With PBEsol+D3, we obtain for the (010) surface of Na2ZnSnO4 (C2/m) (4.7 Å film) (remark: doubtful: it includes the strain energy of another functional's geometry) a surface energy per unit area of 1.82 J m-2. Calculations on the (100) AgAl surface (P2/m, no. 10) (13.5 Å thick film) with PBE+D3 (remark: doubtful: it includes the strain energy of another functional's geometry) yield a surface energy per unit area of 1.35 J m-2. With r2SCAN+D3(BJ)-ATM, we obtain for the (010) As2GaIn4Sb3 surface (Cm, no. 8) (4.4 Å thick film) (remark: doubtful: it includes the strain energy of another functional's geometry) a surface energy per unit area of 0.47 J m-2. Calculations on the (100) ordered Sn0.5Ge0.5O2 surface (Pmn21, no. 31) (9.3 Å thick film) with PBE yield a surface energy per unit area of 1.45 J m-2. Calculations on the (100) CoMoSi surface (Pnma, no. 62) (12.1 Å thick film) with PBEsol (remark: doubtful: it includes the strain energy of another functional's geometry) yield a surface energy per unit area of 3.45 J m-2. With PBEsol, we obtain for the (110) zinc-blende AlN surface (6.2 Å thick film) a surface energy per unit area of 2.40 J m-2. Calculations on the (100) Co2Fe3Ni surface (Cmmm, no. 65) (7.6 Å thick film) with PBE (remark: doubtful: it includes the strain energy of another functional's geometry) yield a surface energy per unit area of 2.55 J m-2. Calculations on the (001) TaW6 surface (C2/m, no. 12) (21.0 Å thick film) with PET-MAD-S 1.6 (machine-learned potential) yield a surface energy per unit area of 3.92 J m-2.